r²SCAN+rVV10 run on vitreous MgSiO₃, reaction Mg-O + HCl → Mg-Cl + H-O of one molecule with one Mg-O bond, at one 3.71 Å bond picked for a low transition state, with the attacked Mg bonded to 5 O, and the leaving O to 2 Si and 1 Mg at angles of 66°, 116° and 143° to the bond, in the product (remark: a learned potential made the glass; other bonds change too; the molecule falls apart with no barrier; the attacked bond doesn't fully break) finished: Bader charge on the attacked Mg atom = 1.72 e, Bader charge on the leaving O atom = -1.59 e, Bader effective charge of the Cl atom originating from the molecule = -0.84 e, Bader charge on the transferred H atom = 0.64 e